Q: What does r2SCAN give for a random alloy of Ca4Ir0.5Pt0.5O6 (R-3c)?
A: The E_mix is 0.7 meV per atom, the alloy interaction parameter is 0.030 eV per shared site, the spin magnetisation per atom is 0.05 μB per atom, the calculated density is 5.33 g/cm³ and the V/V_Vegard − 1 is 0.0 %.

Q: What does r2SCAN give for a substitutionally disordered alloy of Lu2Ru1.25Ti0.75O7 (Fd-3m)?
A: The E_mix is 9.3 meV per atom, the alloy interaction parameter is 0.219 eV per shared site, the calculated density is 8.21 g/cm³ and the V/V_Vegard − 1 is 0.1 %.